First-principles data

| Compound | Symmetry | Case | Method | Result |
|---|---|---|---|---|
| zirconium zinc germanide (Zr2Zn3Ge) | Pmm2, no. 25 | - | MACE-MPA-0 (machine-learned potential) | lowest zone-centre optic mode frequency (negative when imaginary) 65.47 cm-1 |
| Rb3TeF | Pm-3m, no. 221 | under biaxial strain of +2% in the (001) plane | PBEsol | lowest zone-centre optic mode frequency (negative when imaginary) 42.78 cm-1 |
| zirconium vanadium carbide (ZrV3C4) | Pmm2, no. 25 | - | PBEsol | lowest zone-centre optic mode frequency (negative when imaginary) 113.8 cm-1 |
| In5Ga2P5As2 | R3m | at 3 GPa | SevenNet-0 (machine-learned potential) | lowest zone-centre optic mode frequency (negative when imaginary) 24.97 cm-1 |
| In4Sb3P | Cm | - | PET-MAD-S 1.6 (machine-learned potential) | lowest zone-centre optic mode frequency (negative when imaginary) 31.66 cm-1 |
| BaPdSnSi2 | I4mm | +1.5% shear strain between [001] and [110] | MACE-MPA-0 (machine-learned potential) | lowest zone-centre optic mode frequency (negative when imaginary) 80.62 cm-1 |
| InGa6P4Sb3 | Cm, no. 8 | - | r2SCAN | lowest zone-centre optic mode frequency (negative when imaginary) 39.69 cm-1 |
| Ba2Ag2SeTeF2 | P4mm, no. 99 | under biaxial strain of +1.5% in the (100) plane | HSE06 | lowest zone-centre optic mode frequency (negative when imaginary) 42.83 cm-1 |
| Ga2AlB3N2P4 | Cm, no. 8 | - | PBEsol | lowest zone-centre optic mode frequency (negative when imaginary) 77.25 cm-1 |
| magnesium calcium oxide (MgCaO2) | Pmmn, no. 59 | - | PBEsol | lowest zone-centre optic mode frequency (negative when imaginary) 115.0 cm-1 |
| VP4 | C2/c | -2.4% biaxial strain in the (100) plane, other dimensions held | HSE06 | lowest zone-centre optic mode frequency (negative when imaginary) 120.8 cm-1 |
| zinc beryllium selenide (ZnBeSe2) | I-42d, no. 122 | +1.5% [110]/[001] shear strain | r2SCAN | lowest zone-centre optic mode frequency (negative when imaginary) 90.48 cm-1; mean high-frequency relative permittivity 5.999; mean long-wavelength refractive index 2.449 |